Calculated properties

| compound | space group | functional | remark | compression modulus [GPa] |
|---|---|---|---|---|
| cubic CoSn | #221 | PBEsol | - | 137 |
| RaO | Fm-3m | PET-MAD-S 1.6 (machine-learned potential) | - | 57 |
| SnPAs2 | R3m | rVV10 | - | 36 |
| tetragonal Cu₂Sb₂O₂SSe | #99 | MACE-MPA-0+D3(BJ) (machine-learned potential) | - | 94 |
| monoclinic Ta₃AgAu | #8 | EAM (force field) | doubtful: it relaxed to a cell whose proportions differ from the given one's by over 8% | 148 |
| monoclinic MoRuCo | #11 | PBEsol | - | 299 |
| Co2FePtNi2 | P4mm | MACE-MPA-0 (machine-learned potential) | - | 202 |
| monoclinic Ag₂Al₂SeS₃ | #5 | PET-MAD-S 1.6 (machine-learned potential) | - | 61 |
| tetragonal Cu₃CS₄ | #121 | PET-OMat-S (machine-learned potential) | - | 98 |
| rhombohedral Mn₂Ni₃ | #166 | MEAM (force field) | - | 161 |
| trigonal InAl₅PAs₅ | #156 | SevenNet-0 (machine-learned potential) | - | 66 |
| tetragonal V₂NbGa₂ | #127 | r²SCAN | - | 172 |